DFT results

clean anatase TiO2(101) surface, ordered monolayer of the carboxylic acid C12H22O2 (R-COOH → RCOO* + H*, R = undec-10-enyl, H* on a surface anion), 2.58 molecules per nm², 1 per cell
functional: rev-vdW-DF2
gauche defect count of the molecular tails: 0 per cell
avg. no. of bonds to substrate: 2 per molecule
average distance from the adsorbate's O to the surface Ti atoms it is bonded to: 2.07 Å

bare (110) surface of NiAl, ordered monolayer of the thiol C12H26S (R-SH → RS* + ½ H2, R = dodecyl), 3.46 molecules per nm², 2 per cell
functional: rev-vdW-DF2
gauche defect count of the molecular tails: 0 per cell
avg. no. of bonds to substrate: 2 per molecule
average distance from the adsorbate's S to the surface Ni atoms it is bonded to: 2.27 Å
average distance from the adsorbate's S to the surface Al atoms it is bonded to: 2.37 Å

bare Ta(110) substrate, ordered monolayer of the phosphonic acid C10H6F17O3P (R-PO(OH)2 → RPO3* + H2, R = 1H,1H,2H,2H-perfluorodecyl), 2.61 molecules per nm², 1 per cell
functional: rev-vdW-DF2
gauche defect count of the molecular tails: 0 per cell
avg. no. of bonds to substrate: 5 per molecule
average distance from the adsorbate's O to the surface Ta atoms it is bonded to: 2.25 Å

uncoated rutile-phase SnO2(110), ordered monolayer of the sulfonic acid C12H26O3S (R-SO3H → RSO3* + H*, R = dodecyl, H* on a surface anion), 4.66 molecules per nm², 2 per cell
functional: rev-vdW-DF2
remark: sensitive to the slab's thickness; not every molecule is bonded to the surface
gauche defect count of the molecular tails: 0 per cell
avg. no. of bonds to substrate: 1 per molecule
average distance from the adsorbate's O to the surface Sn atoms it is bonded to: 2.16 Å